{"compound": "a-InGaZnO (In:Ga:Zn = 2:3:1)", "system": "In atom (with a share of the trapped electrons; neighbours O at 2.12, 2.22, 2.30 and 2.40 Å; nearest metal Ga at 2.75 Å; 1.8 Å from the defect) at an O vacancy (charge 0; the missing O was bonded to 1 In, 1 Ga and 1 Zn; nearest metals In at 1.8 Å, Ga at 2.0 Å, Zn at 2.2 Å, In at 3.3 Å and In at 3.5 Å)", "method": "LAK on r2SCAN geometries", "remark": "such values missed their lab check, which had only other elements; a learned potential made the glass; includes a lasting rearrangement of the glass", "nuclear quadrupole interaction constant C_Q(¹¹⁵In) [MHz]": -350, "η (EFG)": 0.34}